Simulation summary

| Formula | Space group | Case | Method | Result |
|---|---|---|---|---|
| MgPd4Sn2 | R-3m | (0001) surface, 7.2 Å film | hybrid DFT (HSE06) | computed bandgap 0.00 eV |
| BaTa2O6 | P-31m | - | hybrid DFT (HSE06) | shear modulus (VRH average) 39.98 GPa; E_Hill 105.5 GPa; C11 229.0 GPa; C12 121.1 GPa; C13 48.63 GPa; C33 97.96 GPa |
| Ir3Ni | P-6m2 | neutral Ni on the Ir site (NiIr) (next to 12 Ir), 36-atom supercell | DFT (PBEsol) | N(E) within ~0.4 eV of E_F 1.395 states/eV per atom |
| Hf4NbC2N3 | Cm | neutral Hf vacancy (site 4 of 4), 30-atom cell | DFT (r2SCAN) | average outward displacement of the defect's nearest neighbors 0.105 angstrom; maximum atomic displacement in the host lattice 0.147 angstrom |
| Sr2Cu6As5 | I4/mmm | - | r2SCAN+SOC | N(E) within ~0.4 eV of E_F 0.278 states/eV per atom |
| MoCr4 (101) surface | I4/m | 10.6 Å thick film | MACE-MPA-0 (machine-learned potential) | specific surface energy 3.14 J m-2 |
| Ag3Sc2AlO6 | C2/m | - | r2SCAN+rVV10 | threshold energy for strong absorption (10 per micrometer) 3.195 eV; reflectance at 589 nm 18.48 %; real refractive index (589 nm) 2.508; k (589 nm) 0.000; real refractive index (193 nm) 1.402; k (193 nm) 0.982 |
| Au8Al | I4/mmm | - | AM05 | N(E) within ~0.4 eV of E_F 0.327 states/eV per atom |
| Ba2CuGeSi2 | Fmmm | neutral Cu vacancy, 24-atom cell | hybrid DFT (HSE06) | N(E) within ~0.4 eV of E_F 0.269 states/eV per atom |
| Mg3Pt3Zn2 | P63/mcm | Al substitutional on Zn (AlZn), substitution level 1/8 | DFT (r2SCAN) | lattice constant a 7.679 angstrom; cell length c 5.136 angstrom; average distance from the impurity site to the 8 nearest atoms 2.633 angstrom; lattice volume change on a per-atom basis 0.070 % |
| TlOCl | - | atomically thin sheet | r2SCAN+rVV10 | VBM depth below vacuum 7.83 eV |
| Ag3AsS4 | I-42m | (100) surface, 11.3 Å film | PET-OMat-S+D3(BJ) (machine-learned potential) | specific surface energy 0.53 J m-2 |